{"formula": "Cu2 Si2 Th1", "sg": "I4/mmm, no. 139", "xc": "DFT-r2SCAN", "shear modulus μ [GPa]": 80, "Young's modulus of elasticity [GPa]": 202}
{"formula": "In1 Pd2 Se3", "sg": "P-3m1, no. 164", "xc": "DFT-r2SCAN", "shear modulus μ [GPa]": 23, "Young's modulus of elasticity [GPa]": 61}
{"formula": "hexagonal trilithium antimonide", "sg": "P6_3/mmc, no. 194", "xc": "DFT-r2SCAN", "shear modulus μ [GPa]": 26, "Young's modulus of elasticity [GPa]": 60}
{"formula": "orthorhombic gallium iron oxide", "xc": "r²SCAN+U", "shear modulus μ [GPa]": 77, "Young's modulus of elasticity [GPa]": 203}
{"formula": "Ti6Zn5In", "sg": "Immm", "xc": "DFT-r2SCAN", "shear modulus μ [GPa]": 64, "Young's modulus of elasticity [GPa]": 161}
{"formula": "As4 Cd1 Sn2 Zn1", "sg": "I-4, no. 82", "xc": "r²SCAN+rVV10", "shear modulus μ [GPa]": 30, "Young's modulus of elasticity [GPa]": 77}
{"formula": "Ge2Te3", "sg": "P-31m", "xc": "r²SCAN+rVV10", "shear modulus μ [GPa]": 13, "Young's modulus of elasticity [GPa]": 35}
{"formula": "Cu2 Te2 Tl1", "sg": "I4/mmm, no. 139", "xc": "r²SCAN+rVV10", "shear modulus μ [GPa]": 16, "Young's modulus of elasticity [GPa]": 43}
{"formula": "Bi1 Mg2 O6 P1", "sg": "Pnma, no. 62", "xc": "DFT-r2SCAN", "shear modulus μ [GPa]": 52, "Young's modulus of elasticity [GPa]": 132}
{"formula": "In1 Ni1 O8 W2", "sg": "P1, no. 1", "xc": "r²SCAN+U", "shear modulus μ [GPa]": 70, "Young's modulus of elasticity [GPa]": 184}
{"formula": "Ca2 Cr1 Fe1 O5", "sg": "Pnma, no. 62", "xc": "r²SCAN+U", "shear modulus μ [GPa]": 69, "Young's modulus of elasticity [GPa]": 178}
{"formula": "β-arsenic(III) telluride", "sg": "R-3m, no. 166", "xc": "r²SCAN+D4", "shear modulus μ [GPa]": 21, "Young's modulus of elasticity [GPa]": 52}
{"formula": "S3 Se2 Y6", "sg": "R-3m, no. 166", "xc": "r²SCAN+rVV10", "shear modulus μ [GPa]": 42, "Young's modulus of elasticity [GPa]": 107}
{"formula": "P1 Sc2 Sn1", "sg": "P6_3/mmc, no. 194", "xc": "DFT-r2SCAN", "shear modulus μ [GPa]": 50, "Young's modulus of elasticity [GPa]": 124}
{"formula": "GdUTe4", "sg": "Imm2", "xc": "DFT-r2SCAN", "shear modulus μ [GPa]": 29, "Young's modulus of elasticity [GPa]": 72}
{"formula": "Cr1 Mn1 Sc1", "sg": "Amm2, no. 38", "xc": "DFT-r2SCAN", "shear modulus μ [GPa]": 43, "Young's modulus of elasticity [GPa]": 106}
{"formula": "BeAl2S4", "sg": "I-4", "xc": "DFT-r2SCAN", "shear modulus μ [GPa]": 39, "Young's modulus of elasticity [GPa]": 97}
{"formula": "Cu2CdSnTe2Se2", "sg": "Fmm2", "xc": "r²SCAN+rVV10", "shear modulus μ [GPa]": 21, "Young's modulus of elasticity [GPa]": 55}
{"formula": "huanzalaite (magnesium wolframate)", "xc": "r²SCAN+rVV10", "shear modulus μ [GPa]": 71, "Young's modulus of elasticity [GPa]": 184}
{"formula": "Sr4Zr3TiO12", "sg": "P4/mmm", "xc": "DFT-r2SCAN", "shear modulus μ [GPa]": 102, "Young's modulus of elasticity [GPa]": 254}
{"formula": "scandium sulphate", "sg": "R-3, no. 148", "xc": "DFT-r2SCAN", "shear modulus μ [GPa]": 25, "Young's modulus of elasticity [GPa]": 61}
{"formula": "NbIrGe", "sg": "Pnma", "xc": "DFT-r2SCAN", "shear modulus μ [GPa]": 103, "Young's modulus of elasticity [GPa]": 271}
{"formula": "Ba3 Ge1 O1", "sg": "Pnma, no. 62", "xc": "DFT-r2SCAN", "shear modulus μ [GPa]": 22, "Young's modulus of elasticity [GPa]": 56}
{"formula": "Ge3 Se2 Te1", "sg": "P3m1, no. 156", "xc": "r²SCAN+rVV10", "shear modulus μ [GPa]": 27, "Young's modulus of elasticity [GPa]": 67}
{"formula": "antiperovskite Ni3InN", "xc": "DFT-r2SCAN", "shear modulus μ [GPa]": 72, "Young's modulus of elasticity [GPa]": 194}
{"formula": "Ag4 Hg3 Se9 Sn2", "sg": "P1, no. 1", "xc": "r²SCAN+rVV10", "shear modulus μ [GPa]": 10, "Young's modulus of elasticity [GPa]": 27}
{"formula": "ordered ZnTe0.8S0.2", "sg": "I-4, no. 82", "xc": "r²SCAN+rVV10", "shear modulus μ [GPa]": 27, "Young's modulus of elasticity [GPa]": 70}
{"formula": "Rh2 Sr2 Zn1", "sg": "Immm, no. 71", "xc": "DFT-r2SCAN", "shear modulus μ [GPa]": 26, "Young's modulus of elasticity [GPa]": 70}
{"formula": "GdTe2", "sg": "Immm", "xc": "DFT-r2SCAN", "shear modulus μ [GPa]": 21, "Young's modulus of elasticity [GPa]": 55}
{"formula": "C1 O2 Ti3", "sg": "Fddd, no. 70", "xc": "DFT-r2SCAN", "shear modulus μ [GPa]": 133, "Young's modulus of elasticity [GPa]": 334}
{"formula": "Ga1 Se2", "sg": "P-1, no. 2", "xc": "r²SCAN+D4", "shear modulus μ [GPa]": 13, "Young's modulus of elasticity [GPa]": 33}
{"formula": "Hf1 Sb1 Ti2", "sg": "Cmcm, no. 63", "xc": "DFT-r2SCAN", "shear modulus μ [GPa]": 41, "Young's modulus of elasticity [GPa]": 111}